Computed values

| formula | system | method | remark | breaking C-O bond distance at the TS [Å] | imaginary frequency of the transition state (magnitude, rigid slab) [cm^-1] | q_ads(TS), net Bader charge [e] | ZPE correction to Ea,fwd [eV] |
|---|---|---|---|---|---|---|---|
| elementary step CH2C(CH2)CH2O* → TMM* + O* on Ru(0001) (TMM = trimethylenemethane) | tmm: trimethylenemethane | rev-vdW-DF2 | - | 1.96 | 484 | -1.09 | -0.07 |
| elementary step CCO* + * → C2* + O* on Mo(321) | - | rev-vdW-DF2 | - | 1.71 | 521 | -1.99 | -0.04 |
| elementary step CH3CO* + * → CH3C* + O* on Co(0001) | - | rev-vdW-DF2 | - | 1.77 | 482 | -0.94 | -0.05 |
| dissociation of adsorbed CO into adsorbed C and O atoms on Rh(111) with 6.0 preadsorbed CO per nm² | supercell area of 1.01 nm² | rev-vdW-DF2 | - | 1.92 | 417 | -0.81 | -0.07 |
| COOH* dissociation to CO* and OH* on the mixed Ni/Si termination of NiSi(010) (b < a < c setting) | - | rev-vdW-DF2 | the saddle is mainly another motion than the bond's breaking | 1.42 | 74 | -0.77 | -0.04 |
| elementary step CH3C(N)NC(CH2)CH2O* + * → CH3C(N)NC(CH2)CH2* + O* on Cu(111) | - | rev-vdW-DF2 | - | 2.10 | 263 | -1.74 | -0.09 |
| the reaction HCO* → CH* + O* on Ni-terminated δ-Ni2Si(100) (axes b < a < c) | - | rev-vdW-DF2 | - | 1.80 | 421 | -1.57 | -0.06 |
| dissociation of adsorbed HCO into CH* and O* on Al-terminated θ-CuAl2(001) | - | rev-vdW-DF2 | - | 1.99 | 413 | -2.72 | -0.06 |